amorphous HfO2 with 6.7 OH per nm², reaction O-H* + HfCp(NMe2)3 → O-Hf(C5H5)(NMe2)2* + HNMe2 (HfCp(NMe2)3 = (cyclopentadienyl)tris(dimethylamido)hafnium) at a full inhibitor layer of butylamine (bound by BuNH2 + OH* → C4H10N* + H2O; 4.2 per nm²), 1.19 nm² cell; ωB97M-V//r2SCAN+rVV10 (remark: not checked against measurements; a surface atom is drawn up, over an unknown barrier; one patch of a glass that a learned potential made; the separated products may be too high); net reaction energy with reactants and products at infinite separation: 1.58 eV
the reaction MoO(OH)Cl2* + H* → MoOCl2* + H2O* on Si-terminated hexagonal MoSi2(10-11); r2SCAN+rVV10//rev-vdW-DF2 (remark: this method puts whole depositions too far uphill); reaction energy at infinite separation of the adsorbed species: 0.48 eV